monoclinic Ba4SbI5 [C2/m, monoclinic], (100) surface plane, t_film = 10.1 Å; HSE12; valence band maximum below the vacuum level 4.57 eV
rhombohedral NaLuSe2 [R-3m, rhombohedral], (11-20) surface plane, t_film = 4.0 Å; HSE06 hybrid DFT; valence band maximum below the vacuum level 6.21 eV
hexagonal Sc8Te [P-62m, hexagonal], V_Sc[0] center (12-fold site), supercell size: 27 atoms; r2SCAN meta-GGA; average outward movement of the atoms coordinating the defect site -0.005 Å; maximum displacement of a host atom from its unrelaxed position 0.105 Å
trigonal K2AgCoH6 [P-3m1, trigonal], (11-20) surface plane, t_film = 11.2 Å; r2SCAN meta-GGA; surface energy 0.37 J m⁻²
orthorhombic silver indium telluride [Pna21, orthorhombic], Pb_In center, on 1 of 8 sublattice sites; DD-RSH-CAM; net magnetic moment of the simulation cell (spin only) 1 μB; largest atomic spin magnetic moment 0.164 μB
rhombohedral YLu2ScO6 [R3, rhombohedral], V_Lu[0] center (site 2 of 2), supercell size: 30 atoms; mTASK; calculated widest DOS gap near the Fermi level E_F 5.308 eV; calculated E_gap (HOMO-LUMO) 0.017 eV
tetragonal CoIn6 [P4/mmm, tetragonal], V_In[0] center (site 2 of 3), supercell size: 28 atoms; r²SCAN+rVV10; density of states within about 0.4 eV of the Fermi energy 0.571 states/eV per atom
MoPtPdNi [P4mm], (110) surface, 3.8 Å film; DFT (PBEsol); WF 4.96 eV